First-principles data

C₂H₅N₁₁O₂ (P1̄, #2) / r2SCAN+rVV10 / electron effective mass mn* (density of states) 13 m_0 / effective density of states for electrons at room temperature 1.2e+21 cm^-3 / splitting between the lowest and second-lowest conduction bands 0.06 eV / hole effective mass 41 m_0 / hole density-of-states effective mass 19 m_0 / NV (300 K) 2e+21 cm^-3
Na4Mg3H10 (I4/mmm) / DFT (r2SCAN) / electron effective mass mn* (density of states) 1.1 m_0 / effective density of states for electrons at room temperature 3e+19 cm^-3 / splitting between the lowest and second-lowest conduction bands 0.34 eV / hole effective mass 1.1 m_0 / hole density-of-states effective mass 2.1 m_0 / NV (300 K) 7.6e+19 cm^-3
Na₃Ag₃P₂ (R3̄m, #166) / DFT (r2SCAN) / electron effective mass mn* (density of states) 0.37 m_0 / effective density of states for electrons at room temperature 5.6e+18 cm^-3 / splitting between the lowest and second-lowest conduction bands 0.92 eV / hole effective mass 0.56 m_0 / hole density-of-states effective mass 1.3 m_0 / NV (300 K) 3.5e+19 cm^-3
ammonium trifluoroberyllate (NH₄BeF₃) (P2₁/c, #14) / r2SCAN+rVV10 / electron effective mass mn* (density of states) 0.61 m_0 / effective density of states for electrons at room temperature 1.2e+19 cm^-3 / splitting between the lowest and second-lowest conduction bands 0.87 eV / hole effective mass 13 m_0 / hole density-of-states effective mass 17 m_0 / NV (300 K) 1.7e+21 cm^-3
zircon-type thulium vanadate / DFT (r2SCAN) / electron effective mass mn* (density of states) 1.2 m_0 / effective density of states for electrons at room temperature 3.4e+19 cm^-3 / splitting between the lowest and second-lowest conduction bands 0.56 eV / hole effective mass 4.1 m_0 / hole density-of-states effective mass 5.9 m_0 / NV (300 K) 3.6e+20 cm^-3
RaPbZrTiO₆ (P4mm, #99) / DFT (r2SCAN) / electron effective mass mn* (density of states) 2.0 m_0 / effective density of states for electrons at room temperature 7.1e+19 cm^-3 / splitting between the lowest and second-lowest conduction bands 1.20 eV / hole effective mass 1.8 m_0 / hole density-of-states effective mass 3.2 m_0 / NV (300 K) 1.5e+20 cm^-3
chlorine dioxide (ClO₂) (Pbca, #61) / r2SCAN+rVV10 / electron effective mass mn* (density of states) 16 m_0 / effective density of states for electrons at room temperature 1.6e+21 cm^-3 / splitting between the lowest and second-lowest conduction bands 0.00 eV / hole effective mass 2.4 m_0 / hole density-of-states effective mass 2.5 m_0 / NV (300 K) 9.6e+19 cm^-3
SrCuMgF₆ (P3̄1c, #163) / DFT (r2SCAN) / electron effective mass mn* (density of states) 16 m_0 / effective density of states for electrons at room temperature 1.6e+21 cm^-3 / ΔE to next CB (same spin) 0.00 eV / E_CBM(opposite spin) − E_CBM 3.31 eV / hole effective mass 43 m_0 / hole density-of-states effective mass 12 m_0
Cs₃Er₂PuS₆ (C2/m, #12) / r2SCAN+rVV10 / electron effective mass mn* (density of states) 6.0 m_0 / effective density of states for electrons at room temperature 3.7e+20 cm^-3 / ΔE to next CB (same spin) 0.03 eV / E_CBM(opposite spin) − E_CBM 0.24 eV / hole density-of-states effective mass 13 m_0 / NV (300 K) 1.1e+21 cm^-3
C₁₄H₁₁NO₂S (P1̄, #2) / r2SCAN+rVV10 / electron effective mass mn* (density of states) 9.5 m_0 / effective density of states for electrons at room temperature 7.4e+20 cm^-3 / splitting between the lowest and second-lowest conduction bands 0.00 eV / hole effective mass 6.2 m_0 / hole density-of-states effective mass 10 m_0 / NV (300 K) 8.5e+20 cm^-3
LiNbO₂F₂ (P2₁/c, #14) / DFT (r2SCAN) / electron effective mass mn* (density of states) 5.7 m_0 / effective density of states for electrons at room temperature 3.4e+20 cm^-3 / splitting between the lowest and second-lowest conduction bands 0.00 eV / hole effective mass 6.1 m_0 / hole density-of-states effective mass 14 m_0 / NV (300 K) 1.3e+21 cm^-3
Tl₂AgGdI₆ (P3̄, #147) / r2SCAN+rVV10 / electron effective mass mn* (density of states) 11 m_0 / effective density of states for electrons at room temperature 9.7e+20 cm^-3 / ΔE to next CB (same spin) 0.04 eV / E_CBM(opposite spin) − E_CBM 0.46 eV / hole effective mass 0.98 m_0 / hole density-of-states effective mass 2.5 m_0
Tb₃CuSiS₇ (P6₃, #173) / DFT (r2SCAN) / electron effective mass mn* (density of states) 1.2 m_0 / effective density of states for electrons at room temperature 3.4e+19 cm^-3 / splitting between the lowest and second-lowest conduction bands 0.54 eV / hole effective mass 1.5 m_0 / hole density-of-states effective mass 2.4 m_0 / NV (300 K) 9.5e+19 cm^-3
C9H8N4O2S (P-1) / r2SCAN+rVV10 / electron effective mass mn* (density of states) 9.0 m_0 / effective density of states for electrons at room temperature 6.7e+20 cm^-3 / splitting between the lowest and second-lowest conduction bands 0.03 eV / hole effective mass 15 m_0 / hole density-of-states effective mass 8.8 m_0 / NV (300 K) 6.5e+20 cm^-3
strontium nickel niobate (Sr₃NiNb₂O₉) (P3̄m1, #164) / r2SCAN+U / electron effective mass mn* (density of states) 1.1 m_0 / effective density of states for electrons at room temperature 3.1e+19 cm^-3 / ΔE to next CB (same spin) 0.12 eV / hole effective mass 1.2 m_0 / hole density-of-states effective mass 2.9 m_0 / NV (300 K) 1.2e+20 cm^-3
Ti₂Pt₂InSb (I4̄2d, #122) / DFT (r2SCAN) / electron effective mass mn* (density of states) 1.5 m_0 / effective density of states for electrons at room temperature 4.8e+19 cm^-3 / splitting between the lowest and second-lowest conduction bands 0.00 eV / hole effective mass 1.5 m_0 / hole density-of-states effective mass 4.4 m_0 / NV (300 K) 2.3e+20 cm^-3
CsPb₂CeCl₈ (P2/m, #10) / r2SCAN+U / electron effective mass mn* (density of states) 11 m_0 / effective density of states for electrons at room temperature 8.6e+20 cm^-3 / ΔE to next CB (same spin) 0.00 eV / E_CBM(opposite spin) − E_CBM 0.35 eV / hole density-of-states effective mass 20 m_0 / NV (300 K) 2.2e+21 cm^-3
C14H14AgClN4O6 (C2/c) / r2SCAN+rVV10 / electron effective mass mn* (density of states) 3.1 m_0 / effective density of states for electrons at room temperature 1.4e+20 cm^-3 / splitting between the lowest and second-lowest conduction bands 0.00 eV / hole effective mass 40 m_0 / hole density-of-states effective mass 16 m_0 / NV (300 K) 1.6e+21 cm^-3
LaYO₂(O₂) (Cm, #8) / DFT (r2SCAN) / electron effective mass mn* (density of states) 3.2 m_0 / effective density of states for electrons at room temperature 1.4e+20 cm^-3 / splitting between the lowest and second-lowest conduction bands 0.66 eV / hole effective mass 2.5 m_0 / hole density-of-states effective mass 5.8 m_0 / NV (300 K) 3.5e+20 cm^-3
C₇H₅Br₂O₂Re (P2₁/m, #11) / r2SCAN+rVV10 / electron effective mass mn* (density of states) 1.7 m_0 / effective density of states for electrons at room temperature 5.3e+19 cm^-3 / splitting between the lowest and second-lowest conduction bands 0.24 eV / hole effective mass 3.3 m_0 / hole density-of-states effective mass 6.1 m_0 / NV (300 K) 3.8e+20 cm^-3
lanthanum dititanate (La₂Ti₂O₇) (Cmc2₁, #36) / DFT (r2SCAN) / electron effective mass mn* (density of states) 2.2 m_0 / effective density of states for electrons at room temperature 8.2e+19 cm^-3 / splitting between the lowest and second-lowest conduction bands 0.03 eV / hole effective mass 4.6 m_0 / hole density-of-states effective mass 8.9 m_0 / NV (300 K) 6.7e+20 cm^-3
Cs2RbTlI4 (P2/m) / r2SCAN+rVV10 / electron effective mass mn* (density of states) 0.88 m_0 / effective density of states for electrons at room temperature 2.1e+19 cm^-3 / splitting between the lowest and second-lowest conduction bands 0.59 eV / hole effective mass 3.0 m_0 / hole density-of-states effective mass 4.9 m_0 / NV (300 K) 2.7e+20 cm^-3
K₃InPu₂S₆ (C2/m, #12) / r2SCAN+rVV10 / electron effective mass mn* (density of states) 14 m_0 / effective density of states for electrons at room temperature 1.3e+21 cm^-3 / ΔE to next CB (same spin) 0.00 eV / hole density-of-states effective mass 24 m_0 / NV (300 K) 2.9e+21 cm^-3 / separation of the two highest valence bands in the VBM spin channel 0.00 eV
Ba₃NiSb₂O₉ (P6₃mc, #186) / r2SCAN+U / electron effective mass mn* (density of states) 0.35 m_0 / effective density of states for electrons at room temperature 5.2e+18 cm^-3 / ΔE to next CB (same spin) 0.31 eV / hole effective mass 2.7 m_0 / hole density-of-states effective mass 5.5 m_0 / NV (300 K) 3.3e+20 cm^-3